Calculated properties

According to HSE06, a Ca substitutional on Hf complexed with an interstitial H atom in m-hafnium oxide has a binding energy Eb (energy cost of separating the pair) for (Ca(Hf)–H(i))^1- formed from Ca(Hf)^2- + H(i)^1+ of 0.88 eV and a binding energy Eb (energy cost of separating the pair) for (Ca(Hf)–H(i))^3- formed from Ca(Hf)^2- + H(i)^1- of -0.20 eV.